Q: What does r2SCAN+rVV10 give for the reaction [C5H7O2]* + Mo(NMe2)4 → NMe2* + [C5H7O2]Mo(NMe2)3* (Mo(NMe2)4 = tetrakis(dimethylamido)molybdenum) at a full inhibitor layer of acetylacetone (enol) (bound by Hacac + OH* → C5H7O2* + H2O; 3.6 per nm²), less one molecule per cell, on non-crystalline Al₂O₃ with 7.2 surface OH groups per square nanometer (simulation cell cross-section 1.11 nm²) (remark: an unconfirmed saddle; one patch of a glass that a learned potential made; the slab has a lower form)?
A: The Bader charge of the reacting Al atom at the transition state is 2.60 e, the Bader charge of the reacting O atom at the transition state is -1.33 e, the Bader charge of the reacting Mo atom at the transition state is 1.84 e and the Bader charge of the reacting N atom at the transition state is -1.18 e.

Q: What does GGA-PBEsol give for polar orthorhombic (Pca21) ZrO2 with Ca on 3.12% of the cation sites and compensating vacancies on 1.56% of the O sites ((001) film at -2% biaxial strain, one quasi-random Zr31CaO63 cell, uniform polarization reversal through the tetragonal structure) (remark: not checked against measurements)?
A: The switching barrier is 32.8 meV per formula unit, the energy of the reversed state relative to the start, with the dopants left in place is 16.7 meV per formula unit and the spontaneous polarization (half the charge switched along c) is 55.0 μC/cm².

Task: estimate the r2SCAN+rVV10//rev-vdW-DF2 result for Rh(211) with adsorbed cyclo-C(CO)CHCHCHCH (remark: the same calculation in rev-vdW-DF2 missed its lab check; the slab's lower magnetic state isn't used).
Answer: adsorption energy (negative if bound) -4.29 eV and formation energy (against H2O(g), CH4(g) and H2(g)) 6.05 eV

Task: estimate the r2SCAN+rVV10 result for Hf-substituted perovskite CaTiO₃ (3 Hf on Ti sites per 8 formula units) (single SQS, relaxed to zero stress) (remark: not checked against measurements).
Answer: energy relative to 0.625 perovskite CaTiO3 + 0.375 perovskite CaHfO3 65.9 meV per formula unit